Computed values

With rVV10, we obtain for rhombohedral Co3Cu3S8 [R-3m] a density of states within about 0.4 eV of the Fermi energy of 0.601 states/eV per atom.
With GGA-PBEsol, we obtain for tetragonal V3W5 [P4/mmm] (remark: without LO-TO splitting) a maximum zone-center phonon frequency (no LO-TO splitting) of 324 cm⁻¹.
With GGA-PBEsol, we obtain for a (100) surface slab of InBiS2 (about 12 Å thick (on the ordered crystal's own axes)) (remark: doubtful) a WF of 4.55 eV.
With HSE, we obtain for a neutral missing As atom (VAs) (site 4 of 4) in rhombohedral Ga2Al3PAs4 [R3m] (70-atom cell) a calculated largest eigenvalue gap in the neighborhood of the Fermi level of 0.894 eV, a calculated HOMO-LUMO energy gap ΔE_HL of 0.573 eV, a total spin magnetic moment of the cell of 1 Bohr magnetons and a maximum local spin moment of 0.204 Bohr magnetons.
With DFT-LDA, we obtain for a neutral Al-on-Mg antisite in MgLaGa2Al [I-4m2] (25-atom cell) a density of states within about 0.4 eV of the Fermi energy of 0.416 states/eV per atom.
Calculations on CoCu [R-3m] with PBEsol+SOC yield a density of states within about 0.2 eV of the Fermi energy of 0.658 states/eV per atom, a maximum local spin moment of 1.581 Bohr magnetons and a maximum magnitude of the site-projected orbital moment of 0.075 Bohr magnetons.
With PET-OMat-S (machine-learned potential), we obtain for tetragonal ordered Pt3Si0.25Ge0.75 [P-42m] (remark: doubtful: the cell and its end members may not have kept one structure) a Pt3Ge–Pt3Si mixing energy (I4/mcm endmembers as reference) of 1.764 meV atom⁻¹.
Calculations on tetragonal LaPd4Sn2 [P4_2/mnm] with WC yield a density of states within about 0.4 eV of the Fermi energy of 0.575 states/eV per atom.
Calculations on the (11-20) surface of hexagonal Hf3O [P6_322] (13.8 Å film) with r²SCAN+D3(BJ) (remark: doubtful: it includes the strain energy of another functional's geometry) yield an E_surf of 2.90 J m-2.
Calculations on monoclinic Sc3Pd2Al2Ga2 [Pm] with SevenNet-0 (machine-learned potential) yield a volume per atom of 18.0 A^3/atom.
With GGA-PBEsol, we obtain for the (101) surface of SrNi4Sn2 [I4/mcm] (8.2 Å film) an E_surf of 1.32 J m-2.
With HSE, we obtain for the (11-20) surface of rhombohedral BeZn3S2Se2 [R3m] (3.8 Å film) a calculated energy gap of 4.03 eV.
With r²SCAN+rVV10, we obtain for Ti6GeSi2 [P31m] a density of states within about 0.4 eV of the Fermi energy of 0.616 states/eV per atom.
With r²SCAN, we obtain for a neutral Bi-on-Sn antisite in AuSnBi [F-43m] (24-atom cell, from the pure elements) an energy of formation of 0.02 eV.
Calculations on Sn substituting for Sc in Ra2ScCuO4 [P4/mmm] (1 in 4) with r²SCAN+rVV10 yield a total spin magnetic moment of the cell of 0.920 Bohr magnetons and a maximum local spin moment of 0.023 Bohr magnetons.
With EAM (force field), we obtain for orthorhombic Pd2PtNi5 [Cmmm] a K_0 of 180 GPa.
Calculations on La6CN2 [P-1] with GGA-PBEsol yield an E_form of -0.68 eV/atom.
Calculations on the (10-10) surface of Y2Co3Ge [P63/mmc] (9.0 Å film) with GGA-PBEsol yield a density of states within about 0.2 eV of the Fermi energy of 1.281 states/eV per atom, an electron spin polarization in an energy window around E_F of -29.15 % and a maximum local spin moment of 1.028 Bohr magnetons.
With DFT-LDA, we obtain for the (110) surface of AgSbTe2 [Fd-3m] (6.0 Å film) an EA of 4.19 eV.
Calculations on orthorhombic Nb2AgAuIn2 [Amm2] with TM yield a density of states within about 0.4 eV of the Fermi energy of 0.898 states/eV per atom.
Calculations on the (100) surface of tetragonal SrAuZnSi2 [I-4m2] (4.3 Å film) with rev-vdW-DF2 yield a density of states within about 0.2 eV of the Fermi energy of 0.340 states/eV per atom.
With optB88-vdW, we obtain for Mn substituting for Ta in TaP [I41md] (5.56% Mn) a total spin magnetic moment of the cell of 1.941 Bohr magnetons and a maximum local spin moment of 2.332 Bohr magnetons.
With optB88-vdW, we obtain for a substitutional Cu impurity at the Zn site (CuZn) in tetragonal Mg6IrZn [I4/mmm] (1 in 9) a density of states within about 0.4 eV of the Fermi energy of 0.296 states/eV per atom.
With B3PW91, we obtain for orthorhombic BaLaCuS2Se [Cmcm] a calculated largest eigenvalue gap in the neighborhood of the Fermi level of 2.747 eV and a calculated HOMO-LUMO energy gap ΔE_HL of 2.747 eV.
Calculations on a neutral missing Ir atom (VIr) in cubic Cs2IrF6 (caesium hexafluoroiridate(IV)) [Fm-3m] (36-atom cell, from the pure elements) with r²SCAN+D3(BJ) (remark: doubtful: it includes the strain energy of another functional's geometry) yield an energy of formation of 8.38 eV.
Calculations on monoclinic Hf6Zr2C3N5 [Cm] with r²SCAN yield a density of states within about 0.4 eV of the Fermi energy of 0.237 states/eV per atom.
With HSE06+D3, we obtain for a two-dimensional crystal of monoclinic SnSSe [C2/c] (2 layers) a calculated direct band gap of 2.017 eV.
With PET-OMAD-S (machine-learned potential), we obtain for a substitutional S impurity at the Te site (STe) in rhombohedral Pd2Te3 [R-3c] (1 in 18) a substitution energy E_sub of 0.14 eV.
Calculations on a substitutional Li impurity at the Bi site (LiBi) (next to 6 Te) in sulphotsumoite (Bi3Te2S) (1 in 18) with PET-OMat-S (machine-learned potential) (remark: doubtful: it includes the strain energy of another functional's geometry) yield a substitution energy E_sub of -0.74 eV.
Calculations on InGa3P3As [Pm] with MS2 yield a direction-averaged hole mass m_h (harmonic mean) of 0.230 m₀.
With B1WC, we obtain for Fe3RuAl12 [Amm2] a calculated energy gap of 0.68 eV.
With PBEsol+D3, we obtain for the (11-20) surface of hexagonal InGa4Bi [P6/mmm] (11.8 Å film) a WF of 4.18 eV.